First-principles data

Within DFT (r2SCAN), BaLaNO (space group R3m) (-2.4% biaxial strain in the (0001) plane, other dimensions held) is found to have a conduction-band effective mass of 0.58 mₑ.

Within PBEsol+D3(BJ), LiCdInSe3 (space group Cm) (+2% biaxial strain in the (010) plane) is found to have a conduction-band effective mass of 0.14 mₑ.

Li6TaBiO8 (space group Fmm2, no. 42) (-2% uniaxial strain along [010]) was studied in DFT (PBEsol), where its conduction-band effective mass equals 0.98 mₑ.

SrAg2SiO3Se (space group P1, no. 1) was studied in DFT (LDA), where its conduction-band effective mass equals 0.22 mₑ.

Within DFT (PBEsol), Hf2PtNiGe2 (space group R3m, no. 160) (on the lattice of Ti2PtNiGe2) is found to have a conduction-band effective mass of 1.17 mₑ.

Within DFT (LDA), GeS2 (space group Ibam, no. 72) is found to have a conduction-band effective mass of 0.61 mₑ.

ScNbO4 (space group Cmmm, no. 65) (+1.6% uniaxial strain along [100]) was studied in DFT (r2SCAN), where its conduction-band effective mass equals 0.85 mₑ.

Within r2SCAN+rVV10, C2H6N4Se2 (space group P2_1/c, no. 14) (remark: doubtful) is found to have a conduction-band effective mass of 3.79 mₑ.

Zn5S3Se2 (space group R3m) (-0.75% uniaxial strain along [0001]) was studied in DFT (r2SCAN), where its conduction-band effective mass equals 0.17 mₑ.

Mg3HgZn4Se8 (space group P3m1, no. 156) was studied in DFT (PBEsol), where its conduction-band effective mass equals 0.09 mₑ.

Ca2AgCuAs2 (space group P-6m2) was studied in DFT (r2SCAN) (remark: doubtful: the gap is so narrow that the bands may be inverted), where its conduction-band effective mass equals 0.35 mₑ.

Within hybrid DFT (HSE06), Si2CN4 (space group Aea2, no. 41) is found to have a conduction-band effective mass of 0.93 mₑ.

YbFCl (space group P4/nmm) (at 3 GPa) was studied in DFT (r2SCAN) (remark: doubtful: two programs disagree under PBEsol), where its conduction-band effective mass equals 0.47 mₑ.

Within DFT (LDA), PbSrAsBr (space group R3m, no. 160) is found to have a conduction-band effective mass of 0.25 mₑ.

TlNbOBr4 (space group C2) was studied in r2SCAN+rVV10, where its conduction-band effective mass equals 0.93 mₑ.

CsO3Cl (space group R3m) was studied in DFT (PBEsol), where its conduction-band effective mass equals 1.45 mₑ.

Within r2SCAN+rVV10, C8H12S4 (space group P-1, no. 2) (at 1 GPa) is found to have a conduction-band effective mass of 1.95 mₑ.

MgSiO3 (space group P2_1/c, no. 14) (+3% biaxial strain in the (100) plane, other dimensions held) was studied in r2SCAN+D3(BJ), where its conduction-band effective mass equals 0.44 mₑ.

Al4SnSb2Se (space group I-42m) (on the lattice of Ga4SnSb2Se) was studied in DFT (PBEsol) (remark: doubtful), where its conduction-band effective mass equals 0.13 mₑ.

Within rVV10, C5H3I2N (space group Fmm2, no. 42) (-0.75% uniaxial strain along [100]) is found to have a conduction-band effective mass of 0.85 mₑ.

Within DFT (r2SCAN), SrCaBeP2 (space group Cmc2_1, no. 36) is found to have a conduction-band effective mass of 0.40 mₑ.

Within DFT (r2SCAN), Al2Ga3P4As (space group R3m, no. 160) is found to have a conduction-band effective mass of 0.36 mₑ.

Within vdW-DF2, BaLa2O4 (space group Cmcm, no. 63) (+1.5% uniaxial strain along [100]) is found to have a conduction-band effective mass of 0.81 mₑ.

Within r2SCAN+D3(BJ), GeP2O6F2 (space group P-3, no. 147) is found to have a conduction-band effective mass of 0.76 mₑ.